LDA on r2SCAN+rVV10 geometries gives an unsupported 12-cation-layer (011) slab cleaved from ferroelectric o-Hf0.5Zr0.5O2 (Pca21) (polar axis: c, ordering: alternate Hf and Zr planes, adsorbates per 37 Å²: 1 OH⁻ on positive face, 1 H⁺ on negative face) (remark: not checked against measurements; sensitive to the arrangement of H) a ΔE_vac (P+ surface minus P− surface) of 1.16 eV.
r2SCAN on r2SCAN+rVV10 geometries gives a free-standing (001) film of 6 cation layers cut from polar orthorhombic (Pca21) ZrO2 (polar axis c, with 2 H2O taken up on each face and 1 × (H⁺ taken off on the positive face and H⁺ added on the negative face) per 27 Å² cell) (remark: not checked against measurements; sensitive to the arrangement of H) a ΔE_vac (P+ surface minus P− surface) of 0.50 eV.